We ran HSE06 hybrid DFT on UNCl (P4/nmm, tetragonal) (remark: doubtful) and found that its calculated energy gap is 0.71 eV. We ran TM on Au₂HgSiS₃Se (Cm, monoclinic) (remark: doubtful) and found that its effective mass of electrons is 0.40 m_e. We ran vdW-DF2 on Rb₂SiH₆ (Fm3̄m, cubic) (-3% biaxial strain in (111), no Poisson relaxation) and found that its calculated direct gap Eg,dir is 2.859 eV. We ran DFT (PBEsol) on La₂CdSi₂ (C2/m, monoclinic) and found that its cell volume per atom is 24.0 Å³/atom.